Simulation summary

GeSi₄C (space group No. 44), +1.6% uniaxial strain along [010] by PBEsol → mean density of states in a window of roughly ±0.2 eV centred on EF 0.044 states/eV per atom, elastic strain energy 2.539 meV atom⁻¹, uniaxial stress σ (positive in tension) 3.073 GPa
Zr2Hf2Ge3 (space group C2/m) by r2SCAN-L (remark: doubtful: it includes the strain energy of another functional's geometry) → E_f -0.43 eV/atom
Pt₁₀NbTi (space group No. 12) by SevenNet-l3i5 (machine-learned potential) → E_f -0.59 eV/atom
Zn₄AuAgRh₆ (space group No. 139) by PBEsol → calculated band-gap energy 0.00 eV